1. Ru(dmbd)(CO)3 adsorbed on Ru(0001) precovered with 0.6 dmbd per nm², 1.59 nm² cell, dmbd: 2,3-dimethylbutadiene: RPBE//rev-vdW-DF2 (remark: the same calculation in rev-vdW-DF2 missed its lab check on clean surfaces; a ligand is bound by another atom than usual) adsorption energy (negative if bound) -0.81 eV
2. *CHNH → *CH + *NH on the Al-terminated (110) facet of Al3Ta: r²SCAN+rVV10//rev-vdW-DF2 (remark: not checked against measurements) reaction energy (each species adsorbed separately) -0.99 eV